First-principles data

crystal; space group; case; theory; result
monoclinic LuInTa2O8; P2; substitutional Sc on the Lu site, 1 of 4 replaced; DFT-r2SCAN; "lattice parameter along the a axis 4.905 Å; b lattice parameter 5.759 Å; c-axis length 5.174 Å; ⟨dNN⟩ (dopant site, 6-fold coordination) 2.136 Å; relative change in volume per atom -0.828 %"
B2NAs; C2/m; -; DFT-PBE; "lattice parameter along the a axis 13.23 Å; b lattice parameter 2.634 Å; c-axis length 5.379 Å; crystallographic density Dx 4.043 g/cm^3; mean nearest-neighbour distance 1.636 Å; cell angle beta (conventional cell) 104.4 deg"